## cubic ruthenium monosilicide (space group Pm-3m, no. 221), relaxed (110)[001] shear, constant hydrostatic P = 8 GPa, stress and strain measured from the pressurized state
r²SCAN results
remark: past the first instability in r2SCAN
shortest Ru-Si distance (among the unstrained crystal's neighbours, at the highest stress): 2.36 Å
longest Ru-Si distance (among the unstrained crystal's neighbours, at the highest stress): 2.99 Å
shortest Ru-Ru distance (among the unstrained crystal's neighbours, at the highest stress): 2.93 Å
longest Ru-Ru distance (among the unstrained crystal's neighbours, at the highest stress): 3.00 Å
shortest Si-Si distance (among the unstrained crystal's neighbours, at the highest stress): 2.93 Å
longest Si-Si distance (among the unstrained crystal's neighbours, at the highest stress): 3.00 Å